With HSE06 ΔSCF on r2SCAN+rVV10 geometries, we obtain for a Cl atom (bonded to In, and to Hf of the surface) of intact adsorbed InCl3 on amorphous HfO2 with 6.7 OH per nm² (coverage 0.84 per nm²) (remark: not checked against measurements; one small patch, and a learned potential made the glass) a Cl 2p3/2 BE shift (reference: Cl attached to In in InCl3 vapor) of -2.63 eV.